We ran mTASK on layered LiNbO<sub>2</sub> (+1.5% uniaxial strain parallel to [1-100]) and found that its CBM effective mass is 1.27 m_0.
We ran optB88-vdW on C9H11ClN2O [P-1] (at 1.5 GPa) (remark: doubtful: the cell may not be fully relaxed) and found that its CBM effective mass is 4.93 m_0.